Calculated properties

At the HSE06 ΔSCF on r2SCAN geometries level, an O atom (neighbours Ga at 1.78 Å (which has 4 O), Ga at 1.89 Å (4 O), Zn at 1.93 Å (4 O); 3.51 Å from the defect) at an O vacancy holding one H (charge -1; as H on metal; the missing O was bonded to 2 In and 1 Zn; nearest metals In at 1.6 Å, In at 1.8 Å, Zn at 2.2 Å, Zn at 2.6 Å and In at 3.4 Å) in low-density non-crystalline InGaZnO₄ (mass density 5.24 g/cm³) (remark: not checked against measurements; a learned potential made the glass; metals trap two of the electrons, and in HSE06 such forms are almost never as stable as charge +1; without the cell's charged background, about 0.2 eV higher per unit of positive charge) shows an O 1s binding energy relative to the average for oxygen in the defect-free film of -0.10 eV.

According to HSE06 at r2SCAN's lattice, C on Si's site next to C on Si's site in α-quartz SiO2 in P3221 (charge +1, C1 symmetry, local vibrational mode: the 2nd highest of 5) (remark: its lab check passed, but had no case like this) has a harmonic frequency ω of 1600 cm-1.